Simulation summary

formula	space group	system	theory	remark	result
Al segregant at the coincidence interface between Cu(111) and β-Si₃N₄(0001)	-	Γ = 1/0.50 atoms/nm², 9:1 interface supercell, twisted by 0°, Si₃N₄ lattice strained -0.3% and -0.3%	RPBE	not checked against measurements; an idealized interface, with no sites tried inside the Si3N4	min E_seg vs. substitutional solute in bulk Cu (E_seg < 0: segregation favored) -0.36 eV
wurtzite gallium nitride	P6₃mc	point defect K_Ga, spin state with total moment 2 μB for defect charge 0 and 1 μB for defect charge -1	r²SCAN	the spin is unsure; such values missed their lab check	full width at half maximum of the emission band at 0 K for electron capture at charge 0 0.30 eV; full width at half maximum of the emission band at 0 K for hole capture at charge -1 0.29 eV
S-doped Σ5 (210)[001] symmetric tilt grain boundary in fcc Cu	-	sitting substitutionally on Cu positions, solute excess counted as 1.17 solute atoms per nm²	r2SCAN + Landauer transport	this method missed its lab check on pure metals' clean boundaries	impurity-induced excess boundary resistance (resistance × area) 0.179 fΩ m²; area-specific resistance 0.321 fΩ m²; mean electron reflection probability 27.1 %; Landauer conductance per unit cross-sectional area 0.8439 ×10¹⁵ S/m²
clean TiN(100) surface	-	reaction RuCp2 → C10H9Ru* + H* (by C-H scission, on the surface's metal atoms; RuCp2 = bis(cyclopentadienyl)ruthenium) at a full inhibitor layer of trimethoxy(propyl)silane (bound by Si(nPr)(OMe)3 → SiC5H13O2* + CH3O*; 1.7 per nm²), less one molecule per cell,, supercell area 1.78 nm², p_gas = 10 Pa	transition-state theory on r2SCAN+rVV10	not checked against measurements; from a constrained structure, not a true saddle; with estimated vibrations	activation energy for reaction out of the adsorbed state from the Arrhenius equation at 250 °C 0.57 eV; log10 of the pre-exponential factor for the reaction from the adsorbed state in s⁻¹ at 250 °C 12.8; log10 of the surface reaction rate constant relative to the adsorbed state, k in s⁻¹, T = 250 °C 7.2; log10 γ (γ = reaction probability per collision) at 250 °C -1.2
indium zinc oxide (amorphous, 1 In per 5 Zn)	-	In atom (bonded to 5 O; 2.88 Å from the defect) at an O vacancy holding one H (charge +1; as H on metal; the missing O was bonded to 3 In; nearest metals In at 2.1 Å, In at 2.2 Å, In at 2.9 Å, In at 3.5 Å and Zn at 3.6 Å)	r²SCAN	not checked against measurements; a learned potential made the glass; without the cell's charged background, about 0.2 eV higher per unit of positive charge; with the core hole its sign may differ	initial-state In 1s core-level shift (CLS) from the mean In binding energy in the defect-free film 0.09 eV; In 1s BE shift (initial state only, same atom, defective minus pristine) 0.19 eV
the aqueous equilibrium [SrF(H2O)7]⁺ ⇌ [SrF(OH)(H2O)6] + H⁺	-	-	ωB97M-V/C-PCM//B3LYP-D4 with no outer waters and a literature proton hydration energy	the same calculation in ωB97M-V/SMD missed its lab check	acidity constant pK_a at 25 °C 17.1
heavily aluminum-doped ZnO (P63mc, 6.25% of the zinc replaced, 2.6×10²¹ dopant atoms/cm³)	-	neutral dopants on a regular lattice, r2SCAN cell of the dopant-free crystal, SOC off	LAK on r2SCAN geometries	not checked against measurements	M_rms·V_cell for dopant scattering of electrons (q = 0.60 Å⁻¹, states 1.05 eV from Ec) 16 eV Å³
H loss from C₂H₂* to give CHC* and H* on the Al-terminated (001) facet of θ-CuAl₂ already covered by 13.7 O adatoms per nm²	-	1.46 nm² of surface per periodic cell	RPBE//rev-vdW-DF2	the layer has a lower arrangement that the search missed; the surface itself rearranges; counts from the reactant's rearranged layer; may include a further rebuilding of the surface	transition-state energy relative to the gas-phase reactant 1.92 eV; change in transition-state energy from the clean surface, with both energies relative to the gas 2.04 eV
α-quartz SiO2(0001) with 9.7 geminal silanols per nm²	-	surface O atom (bonded to H and Si, and to Zr of the adsorbate; donating an H bond to O; 0.1 Å above the adsorbate-free surface's top heavy atom; one of 2 alike) beside intact adsorbed ZrCl4, coverage 0.70 per nm²	r2SCAN ΔSCF on r2SCAN+rVV10 geometries	its lab check passed, but had no case like this	O 1s binding energy (referenced to the vacuum level of the adsorbate-free surface, calibrated to one measured line) 538.91 eV; O 1s binding energy shift relative to the substrate peak 0.90 eV; O 1s BE shift from the substrate line (initial-state part only) 0.84 eV; O 1s final-state shift vs. the substrate line 0.06 eV
a shorted capacitor of wurtzite Zn0.67Mg0.33O (0001) between Pt(111) electrodes	-	8 cation planes thick, ordered alloy with zigzag chains of the rarer cation, fcc Pt strained to fit the film, abrupt single-domain model	PBEsol on r2SCAN+rVV10 geometries	the same calculation in HSE06 missed its lab check; a band edge may be pinned at the Fermi level	EC − EF at the interface that the polarisation points away from 0.12 eV; Φn (P pointing toward the interface) 0.68 eV; Φp (P pointing away from the interface) 1.50 eV; hole Schottky barrier height with polarization pointing toward the interface 0.93 eV
amorphous In-Ga-Zn-O (In:Ga:Zn = 2:1:2)	-	O atom (bonded to 3 In and 1 Zn; 2.59 Å from the defect) at an O vacancy holding two H (charge 0; as two H on metals; the missing O was bonded to 3 In and 1 Ga; nearest metals Ga at 1.9 Å, In at 2.3 Å, In at 2.6 Å, In at 2.6 Å and Ga at 3.3 Å)	r²SCAN	not checked against measurements; a learned potential made the glass; with the core hole its sign may differ	initial-state O 1s core-level shift (CLS) from the mean O binding energy in the defect-free film 0.86 eV; O 1s BE shift (initial state only, same atom, defective minus pristine) 0.35 eV
Na + Sn system (two neutral atoms in free space)	-	lowest state found, referenced to the free atoms	scalar-relativistic ωB97M-V	not checked against measurements; the basis may hold a barely bound electron too tightly	pair interaction energy at an interatomic distance of 0.2 Å 9927.6 eV
TiAl₂	Cmmm	point defect Ti_Al, 4-fold m2m site, setting with a < b	r2SCAN + dilute-defect thermodynamics with r2SCAN vibrations	not checked against measurements; uses lower magnetic states in which it wasn't relaxed	log₁₀ of the thermal-equilibrium defect concentration per lattice site at 400 °C at exact stoichiometry -10.6; base-10 logarithm of the equilibrium number of defects per lattice site at 400 °C in off-stoichiometric material with 0.2 at.% excess aluminum -16.4; base-10 logarithm of the equilibrium number of defects per lattice site at 400 °C in off-stoichiometric material with 0.2 at.% excess titanium -4.8
a 6-atom Cu cluster on fluorinated α-Al2O3(0001), with 15.3 bridging F per nm²	-	lowest form found, unreacted with the surface	r2SCAN+rVV10	this method missed its lab check	energy released per atom when isolated adatoms aggregate into the cluster (positive if exothermic) 2.02 eV; E_f/atom, referenced to the bulk metal 1.97 eV; mean adsorption energy per atom relative to free atoms (positive = exothermic) 2.17 eV; E_4 + E_2 − EN (adsorbed clusters, N the total number of atoms) 3.03 eV; E_3 + E_3 − EN (adsorbed clusters, N the total number of atoms) 3.97 eV
InGaZnO₄ in the amorphous state	-	O atom (bonded to 1 In, 1 Ga and 1 Zn; 3.43 Å from the defect) at an O vacancy (charge 0; the missing O was bonded to 2 In and 1 Ga; nearest metals In at 1.9 Å, In at 1.9 Å, Ga at 3.0 Å, In at 3.1 Å and Ga at 3.5 Å)	r²SCAN	not checked against measurements; a learned potential made the glass; with the core hole its sign may differ	initial-state O 1s core-level shift (CLS) from the mean O binding energy in the defect-free film 0.06 eV; O 1s BE shift (initial state only, same atom, defective minus pristine) 0.00 eV
Al₃YN₄	Cm	point defect Cr_Y, atomically ordered alloy	G0W0@r2SCAN + r2SCAN relaxation energies	less sure for a partly filled d or f shell; a charge may not be stable; an unsure finite-size correction; the carriers may be the host's own; the host's gap may be too narrow; not converged with the cell's size; not checked against measurements	(3+/2+) CTL above the VBM 0.19 eV